Pt5LiAg2 [Fmmm] by r²SCAN → lattice parameter a 5.517 Å, cell parameter along the b axis 5.519 Å, length of lattice vector c 16.02 Å, mass per unit volume 16.32 g cm⁻³, mean nearest-neighbour distance 2.712 Å, mean bond length at the Li site for 12-fold coordination 2.717 Å
AlHf3C2 MAX phase [#194], neutral Al vacancy, supercell size: 36 atoms by TASK → DOS near EF (about ±0.4 eV) 0.271 states/eV per atom
cubic AlCo7 [#225] by N12 → DOS near EF (about ±0.4 eV) 1.416 states/eV per atom, degree of spin polarisation around EF -57.07 %, maximum atom-resolved spin moment 1.454 μB
orthorhombic SnCa2S2O2 [#55] by MACE-MPA-0 (machine-learned potential) → V/N 18.6 Å^3/atom